DFT-r2SCAN run on Na2Tl3MnS4 (P1) finished: formation energy = -0.75 eV/atom